Computed values

Cu₄Al₃Te₇ in Cmc2₁; r2SCAN; mass density 5.39 g/cc; energy above the convex hull of competing phases 12 meV per atom; cohesive energy 3.38 eV atom⁻¹; density of states at the Fermi level 0.21 per eV per atom
Li7Ba6Cu3MgGe4Si2S24 in P1; r2SCAN; mass density 3.37 g/cc; energy above the convex hull of competing phases 15 meV per atom; cohesive energy 4.19 eV atom⁻¹
Be₃SiPS₂Cl₃ in C222; r2SCAN+rVV10; mass density 2.34 g/cc; energy above the convex hull of competing phases 59 meV per atom; cohesive energy 4.18 eV atom⁻¹
Pb₂ZnNiO₆ in R3; r2SCAN+U; mass density 8.68 g/cc; energy above the convex hull of competing phases 42 meV per atom
Pd₂SiSe₄ in I4/m; rev-vdW-DF2; mass density 5.82 g/cc; energy above the convex hull of competing phases 28 meV per atom
PrAgTe₂ in P4̄2₁m; r2SCAN+rVV10; mass density 6.58 g/cc; energy above the convex hull of competing phases 69 meV per atom
LiMnPd₂ in Fm3̄m; r2SCAN; mass density 8.08 g/cc; energy above the convex hull of competing phases 6 meV per atom; cohesive energy 3.73 eV atom⁻¹; density of states at the Fermi level 0.22 per eV per atom
magnesium pyrovanadate in P1̄; r2SCAN; mass density 3.28 g/cc; energy above the convex hull of competing phases 9 meV per atom; cohesive energy 5.74 eV atom⁻¹ [measured: density = 3.26 g/cm³ (triclinic, calculated from unit cell, X-ray)]
VSiO₃ in C2/c; r2SCAN+U; mass density 4.01 g/cc; energy above the convex hull of competing phases 19 meV per atom
scandium(III) sulfide in Fddd; r2SCAN; mass density 2.89 g/cc; energy above the convex hull of competing phases -126 meV per atom; cohesive energy 5.58 eV atom⁻¹ [measured: density = 2.91 g/cm³, cohesive energy = 5.71 eV per atom (heats of formation)]
Pd3Tl in P63/mmc; r2SCAN; mass density 13.10 g/cc; energy above the convex hull of competing phases 28 meV per atom; cohesive energy 3.82 eV atom⁻¹; density of states at the Fermi level 0.46 per eV per atom
Re₈Al₇Si₉ in P4mm; r2SCAN; mass density 9.96 g/cc; energy above the convex hull of competing phases 24 meV per atom; cohesive energy 5.79 eV atom⁻¹; density of states at the Fermi level 0.14 per eV per atom
NaTl₂Cd(PO₄)₃ in C2/c; r2SCAN+rVV10; mass density 5.54 g/cc; energy above the convex hull of competing phases -10 meV per atom; cohesive energy 4.72 eV atom⁻¹
Ac2FeAlO6 in Fm-3m; r2SCAN+U; mass density 8.71 g/cc; energy above the convex hull of competing phases 13 meV per atom
LiYGeS₃ in P2₁/m; r2SCAN+rVV10; mass density 3.17 g/cc; cohesive energy 4.65 eV atom⁻¹
SrSi₄O₉ in Ima2; r2SCAN; mass density 2.88 g/cc; energy above the convex hull of competing phases 41 meV per atom; cohesive energy 6.36 eV atom⁻¹
WMo₂Al₈ in C2/m; r2SCAN; mass density 5.99 g/cc; energy above the convex hull of competing phases 1 meV per atom; cohesive energy 4.67 eV atom⁻¹; density of states at the Fermi level 0.05 per eV per atom
MgSeO₃·3H₂O in P2₁3; r2SCAN; mass density 2.42 g/cc; cohesive energy 3.80 eV atom⁻¹
InP₂O₂N₃ in Cm; r2SCAN; mass density 4.13 g/cc; energy above the convex hull of competing phases -49 meV per atom; cohesive energy 4.83 eV atom⁻¹
NiAg71Al8 in Pm; r2SCAN; mass density 9.72 g/cc; energy above the convex hull of competing phases 44 meV per atom; cohesive energy 2.97 eV atom⁻¹; density of states at the Fermi level 0.27 per eV per atom
ZrNbO₄ in C2/m; r2SCAN; mass density 4.90 g/cc; energy above the convex hull of competing phases 110 meV per atom; cohesive energy 7.07 eV atom⁻¹
CsAgHfSe2S in P21/m; r2SCAN+rVV10; mass density 6.30 g/cc; energy above the convex hull of competing phases -24 meV per atom; cohesive energy 4.53 eV atom⁻¹
Rb₂SrPbF₆ in P2₁/c; r2SCAN+U; mass density 4.70 g/cc; energy above the convex hull of competing phases 37 meV per atom
Sc₄Ta₂C₅ in C2/m; r2SCAN; mass density 6.81 g/cc; energy above the convex hull of competing phases 42 meV per atom; cohesive energy 7.12 eV atom⁻¹; density of states at the Fermi level 0.18 per eV per atom
Cs₂CdInOF₅ in I4mm; r2SCAN+rVV10; mass density 5.87 g/cc; energy above the convex hull of competing phases 92 meV per atom; cohesive energy 3.90 eV atom⁻¹
Th₃MnSi₅ in P6̄2c; r2SCAN; mass density 7.97 g/cc; energy above the convex hull of competing phases 46 meV per atom; cohesive energy 5.56 eV atom⁻¹; density of states at the Fermi level 0.64 per eV per atom
TiGeAs in P4/nmm; r2SCAN; mass density 6.52 g/cc; energy above the convex hull of competing phases 129 meV per atom; cohesive energy 4.39 eV atom⁻¹; density of states at the Fermi level 0.35 per eV per atom
Sr₃Mg₂As₂Se₂ in R3̄m; r2SCAN+rVV10; mass density 4.19 g/cc; energy above the convex hull of competing phases 0 meV per atom; cohesive energy 4.04 eV atom⁻¹
Mg2Ni12P7 in P-6; r2SCAN; mass density 6.52 g/cc; energy above the convex hull of competing phases -4 meV per atom; cohesive energy 4.53 eV atom⁻¹; density of states at the Fermi level 0.64 per eV per atom
Ni₂Ga₂Al in P3̄m1; PBEsol; mass density 7.01 g/cc; energy above the convex hull of competing phases -7 meV per atom; density of states at the Fermi level 0.27 per eV per atom
potassium neodymium tungstate in I4̄; r2SCAN; mass density 6.53 g/cc; energy above the convex hull of competing phases 25 meV per atom
Ba2BeO3 in C2/m; r2SCAN; mass density 5.34 g/cc; energy above the convex hull of competing phases 92 meV per atom; cohesive energy 5.52 eV atom⁻¹